SiO2/Si(001) (biaxial strain: 1.5%, compressive), O atom (bonded to 2 Si at 1.55 to 1.70 Å with an angle of 173°; 3.2 Å from the defect's centre; 5.7 Å into the amorphous SiO2 from the interface) at interstitial H (charge -1; 5.1 Å into the amorphous SiO2 from the interface) in a stack
functional: HSE06 ΔSCF
remark: atoms' shifts narrowly missed their lab check; one small model of the interface
core-level shift (CLS) of O 1s from its mean binding energy inside the pristine (defect-free) amorphous SiO2: -2.47 eV

the aqueous cleavage of the Al-Sb bond of Al(OH)2(H2O)-SbH2 (a cluster model of AlSb) by HF, 3 further explicit waters, etchant at 1 mol/L, a path on which the metal first binds the new group
functional: ωB97M-V/SMD//B3LYP-D4
remark: this method missed its lab check; the metal has fewer neighbors than in many solids, so may react far more easily than its film; the metal may hold too few waters; ωB97M-V's barriers on metals are below measured ones
thermal correction to ΔH‡ at 25 °C (ZPE not included): -0.4 kJ mol⁻¹
entropic component of the activation free energy (−TΔS, 25 °C): 2.1 kJ mol⁻¹

germanium-silicon bond oxidation by an aqueous etchant of H2O2 plus NH3 in the GeH(SiH3)(OH)-SiH3 cluster used to model SiGe, stepwise oxidation mechanism, with 3 additional explicit waters, etchant as a preformed complex at 1 M
functional: ωB97M-V/C-PCM//B3LYP-D4
remark: this method missed its lab check; ωB97M-V's barriers for Ge and SiGe are far above those from measured etch rates
Δ‡G at 25 °C (greatest increase from the reactants or any preceding local minimum): 62.7 kJ mol⁻¹
log10(k_Eyring/s⁻¹) per bond at 25 °C with 1 mol/L pre-associated etchant: 1.8

ferroelectric lithium metaniobate, potassium replacing lithium (K_Li)
functional: r2SCAN
remark: this charge state isn't settled
Bader charge on K for defect charge state q = -1: 0.78 e

Se-doped 3C-SiC (F-43m) with 3.12% of the C sites substituted (1.5×10²¹ cm⁻³), periodic dopants in charge state q = 0, undoped lattice parameters from r2SCAN, w/o SOC
functional: TASK on r2SCAN geometries
remark: not checked against measurements; the mass is rough, as the band is strongly mixed
v_doped/v_undoped (band velocity at the Fermi surface, supercell folding corrected): 1.01

As dangling bond (backed by one As, one Ga and one In) with added S near the interface of Al2O3 on As-terminated In0.5Ga0.5As(001), 0.9 Å below the upper Al2O3/As-terminated In0.5Ga0.5As(001) interface (interface 1), in the In0.5Ga0.5As
functional: HSE06
remark: one site in one model; the carrier is trapped on other atoms nearby; the site was built around H, so may be tight; a lower structure may be missing; the passivant also bonds to other atoms; includes a wider rearrangement of the stack; not checked against measurements
S binding energy at fixed charge state q = 0 (free-atom reference, positive = bound): 3.28 eV

amorphous oxide with a metal composition of In:Ga:Zn = 1:3:6, O atom (bonded to 1 In, 1 Ga and 1 Zn at 1.83 to 2.06 Å), defect-free, melt-quenched sample 5
functional: r2SCAN
remark: such values missed their lab check; a learned potential made the glass
¹⁷O QCC (C_Q): 3.38 MHz
quadrupole asymmetry parameter η: 0.02

Ta_W substitutional defect in amorphous W36Si14N50, sample mean, one value per site
functional: PBEsol on r2SCAN geometries
remark: not checked against measurements; a learned potential made the glass; some hops don't start from their lowest state; sites were chosen for an easy hop of the host's atom
binding energy to a neighboring W vacancy (positive = attractive): 0.21 eV
barrier to jump into a neighbouring W vacancy: 1.33 eV
vacancy-hop activation energy relative to W self-diffusion (migration barrier difference minus binding energy): -0.37 eV

theta-aluminum(III) oxide, pair made of hafnium replacing aluminum and silicon replacing aluminum (Hf_Al–Si_Al), charge -1, spin 1/2, on the Al site with 4 O at a mean 1.77 Å and the Al site with 6 O at a mean 1.93 Å, about Cs symmetry, nucleus: Si with 4 O at 1.68 to 2.11 Å, part of the defect, 2.63 Å from the atom with the most spin
functional: DD-PBE0 on HSE06 geometries
local spin population from Voronoi analysis: 0.009 electrons

SiHCl3* scission to SiHCl2* + Cl* on Si-terminated IrSi (011) (axis convention b < a < c) precovered by 19.1 Ir nm⁻², periodic surface cell of 1.57 square nanometres
functional: rev-vdW-DF2
remark: the surface itself rearranges; the saddle is mainly another motion than the bond's breaking
r(Cl···Si) of the scissile bond in the transition structure: 2.06 Å
imaginary frequency of the transition state (magnitude, rigid slab): 89 1/cm
net Bader charge of the adsorbate at the transition state: 0.08 e
zero-point energy correction to the forward activation energy: 0.00 eV

hydroxylated wurtzite ZnO(0001), with 5.6 bridging OH per nm², ordered monolayer of the silanetriol C12H28O3Si (O-H* + R-Si(OH)3 → O-Si(OH)2R* + H2O, R = dodecyl), 3.7 molecules per square nanometre, with 2 in the computational cell
functional: rev-vdW-DF2
remark: this kind of calculation missed its lab check; the polar slab has an unscreened field; such changes were mostly too negative; the silanes aren't cross-linked; protons moved, so the layer isn't quite the equation's product; includes a rearrangement of the surface
change in work function after coating, taken as the vacuum-level step with band bending neglected: 1.69 eV

CNH2–H bond-breaking step CHNH2* → CNH2* + H* on Al-terminated D023-ZrAl3(110)
functional: optB88-vdW//rev-vdW-DF2
remark: the same calculation in rev-vdW-DF2 missed its lab check
activation barrier relative to the adsorbed reactant: 0.92 eV